{"compound": "WRhPtNi", "space_group": "I-4m2", "system": "Cu substitutional on Pt (Cu_Pt), substituted fraction x = 1/8", "method": "r2SCAN+rVV10", "density of states within about 0.4 eV of the Fermi level [states/eV per atom]": 0.659}
{"compound": "Hf2CS", "space_group": "R3m", "system": "N substitutional on S (N_S), N doping level: 25%", "method": "AM05", "density of states within about 0.4 eV of the Fermi level [states/eV per atom]": 0.211}
{"compound": "Sc5Hf3N8", "space_group": "R-3m", "system": "As substitutional on N (As_N) (next to 3 Hf and 3 Sc), substituted fraction x = 1/16", "method": "r²SCAN", "density of states within about 0.4 eV of the Fermi level [states/eV per atom]": 0.210}
{"compound": "TaNb5Ir2", "space_group": "P-4m2", "system": "Hf substitutional on Nb (Hf_Nb) (site 2 of 2), substituted fraction x = 1/20", "method": "BEEF-vdW", "density of states within about 0.4 eV of the Fermi level [states/eV per atom]": 0.732}
{"compound": "Sn2Ge9Si5", "space_group": "Cm", "method": "GFN1-xTB (tight binding)", "density of states within about 0.4 eV of the Fermi level [states/eV per atom]": 0.111}
{"compound": "La2Cu2AsP", "space_group": "C2/m", "method": "BLYP", "density of states within about 0.4 eV of the Fermi level [states/eV per atom]": 0.630}
{"compound": "Mg4ScRh5", "space_group": "P4/mmm", "method": "r²SCAN", "density of states within about 0.4 eV of the Fermi level [states/eV per atom]": 0.489}
{"compound": "BaSrZnAl", "space_group": "R3m", "system": "K substitutional on Sr (K_Sr), substituted fraction x = 1/7", "method": "r²SCAN", "density of states within about 0.4 eV of the Fermi level [states/eV per atom]": 0.890}